Calculated properties

Calculations on aluminum arsenide (AlAs) [P4₂/mnm, no. 136] ([110] axis strained uniaxially by -3.6%) with r2SCAN meta-GGA yield a strain-induced change in total energy of 7.315 meV atom⁻¹ and an axial stress under uniaxial loading (tensile positive) of -2.639 GPa.